compound; system; method; calculated minimum direct energy gap [eV]
BiSbSeTe2; sheet, two layers, parallel, Te over Se; HSE06; 0.752